reaction Ru(C6H6)(chd)* → Ru(cyclo[CH2CHCHCHCHCH])(C6H6)* + H* on Ru(0001) precovered with 5.0 O per nm², 1.59 nm² cell, chd: 1,3-cyclohexadiene / harmonic transition-state theory on optB88-vdW//rev-vdW-DF2 (remark: the same calculation in rev-vdW-DF2 missed its lab check on clean surfaces' barriers; any barrier to entering the layer is left out; may be too fast, as any rise to the separated fragments isn't counted) / log10 of the reaction probability per collision from the gas (300 °C, if the layer doesn't block it): -1.7
amorphous HfO2 film surface with an areal OH density of 6.7/nm², reaction OH* + Hacac → acac* + H2O (Hacac = acetylacetone (enol)), 1.19 nm² supercell, gas pressure 10 Pa / transition-state theory on rev-vdW-DF2//r2SCAN+rVV10 (remark: this method missed its lab check on sticking probabilities; one patch of a glass that a learned potential made) / Arrhenius activation energy of the reaction from the adsorbed state (250 °C): 0.38 eV / log10 of the rate constant of the reaction from the adsorbed state in s⁻¹ (250 °C): 9.1 / log10 of the reverse rate constant in s⁻¹ (250 °C): 10.8 / log10 of the reaction probability per collision (250 °C): 0.0
bare (101)-oriented anatase TiO2 substrate, ordered monolayer of the carboxylic acid C13H26O2 (R-COOH → RCOO* + H*, R = dodecyl, H* on a surface anion), coverage 3.45 molecules nm⁻², 2 per surface cell / optB88-vdW on rev-vdW-DF2 geometries (remark: not checked against measurements) / reaction energy per molecule (from the uncoated surface and the gas, negative if favourable): -2.69 eV
N_O in low-density a-InGaZnO4 (4.75 g/cm³), at an O site with original bond lengths of 1.83 and 1.85 Å (Ga–O) and 1.90 Å (Zn–O) / DD-PBE0 (remark: a learned potential made the glass; not checked against measurements, and a related check on crystals missed; a single hole may be bound too weakly; one site in one model; includes a lasting rearrangement of the glass) / effective correlation energy U: 1.32 eV
surface reaction IrH(PF3)2_ads → Ir(PF3)2_ads + H_ads on single-crystal Ir(111) / harmonic transition-state theory on r2SCAN+rVV10//rev-vdW-DF2 (remark: the same calculation in rev-vdW-DF2 missed its lab check on barriers) / log10 of the forward rate constant in s⁻¹ (200 °C): 11.5 / log10 of the forward rate constant in s⁻¹ (300 °C): 11.8 / log10 of the forward rate constant in s⁻¹ (400 °C): 12.0 / log10 of the backward rate constant in s⁻¹ (300 °C, per site at unit coverages): 11.7
the gas-phase protolysis Co(CH2CHCH2)(CO)3 + HCOOH → Co(HCOO)(CO)3 + CH3CHCH2 / ωB97M-V//ωB97X-D3(BJ) / Eckart tunneling factor at the highest transition state (100 °C, triplet path): 1.7 / Eckart tunneling factor at the highest transition state (200 °C, triplet path): 1.4 / Eckart tunneling factor at the highest transition state (300 °C, triplet path): 1.2 / Eckart tunneling factor at the highest transition state (400 °C, triplet path): 1.2
a free-standing (001) film of 2 cation layers cut from polar orthorhombic (Pca21) ZrO2, polar axis c, 1×2 cell, with 1 × (O²⁻ added on the positive face and O²⁻ taken off on the negative face) per 53 Å² cell, faces named by its polarization as cut / r2SCAN on r2SCAN+rVV10 geometries (remark: not checked against measurements; the film left that phase as it relaxed, and what it became depends on the search; rough, as the bare film leaves this phase) / energy change from the bare film (per pair of charges put on the faces, negative if favorable): 0.347 eV
otherwise Cl-terminated Si(001)-2×1, band of the symmetric As-Cl stretch of Cl bonded to As (one mode per cell) at the reacting site after the step AsCl3(g) → AsCl2* + Cl* (at the two atoms of one dimer (bare Si and bare Si)), A_cell = 2.4 nm² / r2SCAN+rVV10 (remark: the product may have lower forms) / harmonic wavenumber: 398 cm-1
Si DB backed by three Si atoms near the Si(001)/HfO2 interface, 0.6 Å into the Si from interface 1, the upper (001) face of Si against HfO2, total charge 0, reaction: among the atoms of Si• + HF, a step that breaks Si-Si, Hf-F and O-H and forms Si-F, Si-H and O-Hf / r2SCAN+rVV10 (remark: one path at one site in one model; an end point may not be fully relaxed; the path dips below its end; not checked against measurements) / reaction energy (final less initial state): -0.10 eV
isolated system of one neutral zinc atom and one neutral krypton atom, for the lowest state found, signed by the polarity of the krypton end / scalar-relativistic r2SCAN / dipole moment (1.2 Å apart): 4.45 D / dipole moment (1.3 Å apart): 4.72 D / dipole moment (1.4 Å apart): 4.89 D / dipole moment (1.5 Å apart): 4.97 D / dipole moment (1.6 Å apart): 4.95 D / dipole moment (1.8 Å apart): 4.64 D
isolated system of one neutral lithium atom and one neutral molybdenum atom, lowest electronic state found, unrestricted calculation / scalar-relativistic r2SCAN / expectation value of S² (0.8 Å apart): 0.76 / expectation value of S² (0.9 Å apart): 0.76 / expectation value of S² (1 Å apart): 0.76 / expectation value of S² (1.1 Å apart): 3.76 / expectation value of S² (1.2 Å apart): 3.76 / expectation value of S² (1.3 Å apart): 3.75
MgO (Fm-3m), lithium atom occupying a magnesium lattice site, N_defect = 1e20 cm^-3, charge state -1, free-carrier scattering omitted / r2SCAN + T-matrix and Boltzmann transport (remark: this method missed its lab check on dopants that give free carriers) / lattice thermal conductivity at 300 K (with only the defect's mass change): 51.2 W/(m K)
O overlayer of adatoms on Si-terminated NiSi2(111), lateral cell area: 1.15 nm² / optB88-vdW//rev-vdW-DF2 (remark: not checked against measurements; the surface itself rearranges; lies above a mixture of thinner and denser layers in rev-vdW-DF2; may be far too high, as forms that rebuild the surface were set aside) / mean formation energy per adsorbate (10.4 per nm², against O2(g)): -2.98 eV
amorphous InGaZnO_x (In/Ga/Zn molar ratio 5/1/3), O atom (bonded to 3 In and 1 Zn at 1.95 to 2.29 Å), melt-quench model no. 1, without defects / r2SCAN with semicore states (remark: such values missed their lab check; a learned potential made the glass) / quadrupole coupling C_Q of ¹⁷O: -2.18 MHz
Y5Ge4 (Cmce), r2SCAN-optimized geometry with lattice parameters b < c < a / r2SCAN / mean Fermi velocity: 3.53 ×10⁵ m/s
amorphous SiO2 with 4.1 OH per nm², reaction OH* + HCOOH → O2CH* + H2O, 1.45 nm² cell, gas at 10 Pa / transition-state theory on rev-vdW-DF2//r2SCAN+rVV10 (remark: this method missed its lab check on sticking probabilities; a higher saddle may lie on the way; an unconfirmed saddle; one patch of a glass that a learned potential made; other bonds change too; the slab has a lower form; with estimated vibrations) / Arrhenius activation energy of the reaction from the adsorbed state (250 °C): 0.90 eV / log10 of the rate constant of the reaction from the adsorbed state in s⁻¹ (250 °C): 3.2 / log10 of the reverse rate constant in s⁻¹ (250 °C): 6.8 / log10 of the reaction probability per collision (250 °C): -7.0
rutile-phase TiO2 containing 1 N and 1 F in place of O atoms per 8 formula units, most stable configuration found, cell and ions fully relaxed, Cm symmetry, ideal rutile axes (a ≤ b) / r2SCAN+rVV10 (remark: this method missed its lab check; undoped rutile TiO2 comes out much too soft) / soft-mode frequency along a: 90 cm-1 / soft-mode frequency along b: 90 cm-1 / soft-mode frequency along c: 99 cm-1 / soft-mode share of the ionic permittivity along a: 0.13 / soft-mode share of the ionic permittivity along b: 0.13 / soft-mode share of the ionic permittivity along c: 0.46
one H sitting in an O vacancy of amorphous In-Zn oxide having In:Zn = 2:1 / HISS (remark: a learned potential made the glass; not checked against measurements; in r2SCAN it would probably ionise first at some sites) / standard deviation over sites of the lowest single-hop barrier (charge +1, from H on metal to a hydroxyl): 0.34 eV / standard deviation over sites of the lowest single-hop barrier (charge +1, H moves among the metals): 0.48 eV
HfZrO4 (Pc), As migration by the interstitial mechanism, an ordered alloy, path: the lowest for long-range travel along one line, charge -1 / PBEsol (remark: a rival form or path lies close; not checked against measurements) / lowest principal value of the saddle's elastic dipole less the ground state's orientation average (positive if it expands the crystal): -16.9 eV / middle principal value of the saddle's elastic dipole less the ground state's orientation average (positive if it expands the crystal): -1.8 eV / highest principal value of the saddle's elastic dipole less the ground state's orientation average (positive if it expands the crystal): 7.7 eV
Cu2O(100) with 5.6 bridging OH/nm² (model of native copper oxide), reaction O-[C3H9Si]* + HfCl4 → O-HfCl3* + [C3H9Si]Cl at a full inhibitor layer of (dimethylamino)trimethylsilane (bound by SiMe3(NMe2) + H* → SiC3H9* + C2H7N; 2.8 per nm²), slab cell with a surface area of 1.43 nm² / HSE06-D3(BJ)//r2SCAN+rVV10 (remark: not checked against measurements) / transition-state energy (relative to the separated reactants): 1.89 eV / activation barrier (from the adsorbed state): 2.38 eV
supported Pd_3 cluster on bare GaN(10-10), putative global minimum, unreacted with the surface / r2SCAN+rVV10 (remark: this method missed its lab check; this method wrongly makes the bulk metal magnetic) / energy per atom relative to the bulk metal: 1.15 eV
adsorbate-free Ge(100)-p(2×2), buckled dimers, etch step (*Ge)2(*GeF)GeF → the surface without it + GeF2(g) (GeF2 leaving, with its neighbour's F; once the site has reacted with 1 F2), A = 1.28 nm² per surface cell / rev-vdW-DF2//r2SCAN+rVV10 (remark: r2SCAN+rVV10 missed its lab check on barriers; a lower path may exist; a structure isn't fully relaxed; for the first to leave a perfect terrace; it's only for a move to another site; its electronic state is in doubt; the saddle may be that of another motion) / activation barrier: 1.42 eV / reverse barrier (from an intermediate): 0.26 eV
CH2CHCHC on the Al/Ni-terminated (110) surface of NiAl / optB88-vdW//rev-vdW-DF2 (remark: the same calculation in rev-vdW-DF2 missed its lab check) / formation energy (against CH4(g) and H2(g)): 4.96 eV
polar orthorhombic HfO2 (space group 29) with cation-site Pb at 9.38% and compensating O vacancies on 4.69% of the O sublattice, relaxed lattice parameters and positions (zero stress), one Hf29Pb3O61 SQS, no configurational averaging / r2SCAN+rVV10 / mean static permittivity (at fixed strain): 23.1 / static permittivity along the long axis a (at fixed strain): 20.9 / static permittivity along b (at fixed strain): 22.6 / static permittivity along the polar axis c (at fixed strain): 25.9